With harmonic transition-state theory on RPBE//rev-vdW-DF2, we obtain for the reaction Ir(acac)(CO)2* → Ir(acac)(CO)* + CO* on Si-terminated IrSi(011) (axes b < a < c) (acac: acetylacetonate) (remark: the saddle has no imaginary mode on a rigid slab) a log10(k_f/s⁻¹) at 200 °C of 12.1, a log10(k_f/s⁻¹) at 300 °C of 12.3, a log10(k_f/s⁻¹) at 400 °C of 12.4, a lg(k_rev/s⁻¹) at 300 °C, site-normalised, unit coverages of 6.9 and a log10 of the reaction probability per gas-surface collision at 300 °C of -1.0.
With harmonic transition-state theory on rev-vdW-DF2, we obtain for scission of Al(CH3)ClF* into Al(CH3)Cl* and F* on γ-TiAl(110) terminated by Al (remark: this method missed its lab check on barriers) a log10(k_f/s⁻¹) at 200 °C of 7.2, a log10(k_f/s⁻¹) at 300 °C of 8.2, a log10(k_f/s⁻¹) at 400 °C of 9.0, a lg(k_rev/s⁻¹) at 300 °C, site-normalised, unit coverages of 11.2 and a log10 of the reaction probability per gas-surface collision at 300 °C of 0.0.
With harmonic transition-state theory on r2SCAN+rVV10//rev-vdW-DF2, we obtain for splitting of Al(CH3)2F* into Al(CH3)F* + CH3* on the mixed aluminum/rhodium-terminated RhAl(110) surface (remark: the same calculation in rev-vdW-DF2 missed its lab check on barriers) a log10(k_f/s⁻¹) at 200 °C of 12.9, a log10(k_f/s⁻¹) at 300 °C of 12.9, a log10(k_f/s⁻¹) at 400 °C of 12.9, a lg(k_rev/s⁻¹) at 300 °C, site-normalised, unit coverages of 10.8 and a log10 of the reaction probability per gas-surface collision at 300 °C of 0.0.
With harmonic transition-state theory on r2SCAN+rVV10//rev-vdW-DF2, we obtain for the reaction Ti(CH3CH(CH3)O)3(NH2)* → Ti(CH3CH(CH3)OH)(CH3CH(CH3)O)2(NH)* on N/Ti-terminated TiN(100) (remark: the same calculation in rev-vdW-DF2 missed its lab check on barriers; no saddle, and the path may rise further) a log10(k_f/s⁻¹) at 200 °C of -4.9, a log10(k_f/s⁻¹) at 300 °C of -1.5, a log10(k_f/s⁻¹) at 400 °C of 0.8 and a log10(k_rev/s⁻¹) at 300 °C of 13.1.
Calculations on the reaction RuO(Cp)* → RuO* + (Cp)* on Ru(10-15) with harmonic transition-state theory on r2SCAN+rVV10//rev-vdW-DF2 (remark: the same calculation in rev-vdW-DF2 missed its lab check on barriers; the barrier may be too low, as DFT didn't follow the whole path) yield a log10(k_f/s⁻¹) at 200 °C of 9.7, a log10(k_f/s⁻¹) at 300 °C of 10.3, a log10(k_f/s⁻¹) at 400 °C of 10.7 and a lg(k_rev/s⁻¹) at 300 °C, site-normalised, unit coverages of 6.3.
Calculations on the reaction Al(Cp)* → Al* + (Cp)* on Al/Ir-terminated IrAl(110) with harmonic transition-state theory on rev-vdW-DF2 (remark: this method missed its lab check on barriers) yield a log10(k_f/s⁻¹) at 200 °C of 0.1, a log10(k_f/s⁻¹) at 300 °C of 2.2, a log10(k_f/s⁻¹) at 400 °C of 3.6, a lg(k_rev/s⁻¹) at 300 °C, site-normalised, unit coverages of 7.1 and a log10 of the reaction probability per gas-surface collision at 300 °C of 0.0.
With harmonic transition-state theory on optB88-vdW//rev-vdW-DF2, we obtain for the reaction Rh(cod)(Cp)* + O* → Rh(cyclo[CH2CH2CHCHCH2CHCHCH])(Cp)* + OH* on Rh(111) (cod: 1,5-cyclooctadiene) (remark: the same calculation in rev-vdW-DF2 missed its lab check on barriers; DFT didn't follow the whole path) a log10 of the forward rate coefficient in s⁻¹ per surface site at 200 °C, for unit coverages of the reactants of 0.2, a log10 of the forward rate coefficient in s⁻¹ per surface site at 300 °C, for unit coverages of the reactants of 2.4 and a log10 of the forward rate coefficient in s⁻¹ per surface site at 400 °C, for unit coverages of the reactants of 4.0.
Calculations on CuI* + B* → Cu* + BI* on Cu(111) with harmonic transition-state theory on rev-vdW-DF2 (remark: this method missed its lab check on barriers; the saddle is only one stage's, and another may be higher; a lower minimum lies just before the saddle; DFT didn't follow the whole path) yield a log10 of the forward rate coefficient in s⁻¹ per surface site at 200 °C, for unit coverages of the reactants of 13.0, a log10 of the forward rate coefficient in s⁻¹ per surface site at 300 °C, for unit coverages of the reactants of 13.1 and a log10 of the forward rate coefficient in s⁻¹ per surface site at 400 °C, for unit coverages of the reactants of 13.1.
Calculations on the reaction Cu(hfac)2* → Cu(CF3C(O)CC(CF3)O)(hfac)* + H* on Al-terminated θ-CuAl2(001) precovered with 2.7 CH3 per nm² (1.83 nm² cell, hfac: hexafluoroacetylacetonate) with harmonic transition-state theory on r2SCAN+rVV10//rev-vdW-DF2 (remark: the same calculation in rev-vdW-DF2 missed its lab check on clean surfaces' barriers; the surface itself rearranges; it may split as it lands; the barrier may be too high, as the path starts above the reactants' lowest state; may be too fast, as any rise to the separated fragments isn't counted) yield a log10(k_f/s⁻¹) at 200 °C of -17.8, a log10(k_f/s⁻¹) at 300 °C of -12.4 and a log10(k_f/s⁻¹) at 400 °C of -8.5.
Calculations on the carbon-depositing step CC(O)O* → CO2* + C* on the (111) face of iridium with harmonic transition-state theory on RPBE//rev-vdW-DF2 yield a log10(k_f/s⁻¹) at 200 °C of 7.9, a log10(k_f/s⁻¹) at 300 °C of 8.9, a log10(k_f/s⁻¹) at 400 °C of 9.6 and a lg(k_rev/s⁻¹) at 300 °C, site-normalised, unit coverages of 1.8.
With harmonic transition-state theory on optB88-vdW//rev-vdW-DF2, we obtain for the reaction Mo(C6H6)2* → Mo(cyclo[CCHCHCHCHCH])(C6H6)* + H* on Mo(110) precovered with 1.7 C6H6 per nm² (1.75 nm² cell) (remark: the same calculation in rev-vdW-DF2 missed its lab check on clean surfaces' barriers; may be too fast, as any rise to the separated fragments isn't counted) a log10(k_f/s⁻¹) at 200 °C of 6.6, a log10(k_f/s⁻¹) at 300 °C of 7.7 and a log10(k_f/s⁻¹) at 400 °C of 8.5.
Calculations on Ni(CO)3* decomposition to Ni(CO)2* + CO* on an Ni-terminated δ-Ni2Si(100) slab with axes labelled so that b < a < c with harmonic transition-state theory on r2SCAN+rVV10//rev-vdW-DF2 (remark: the same calculation in rev-vdW-DF2 missed its lab check on barriers) yield a log10(k_f/s⁻¹) at 200 °C of 8.2, a log10(k_f/s⁻¹) at 300 °C of 9.1, a log10(k_f/s⁻¹) at 400 °C of 9.7 and a lg(k_rev/s⁻¹) at 300 °C, site-normalised, unit coverages of 6.7.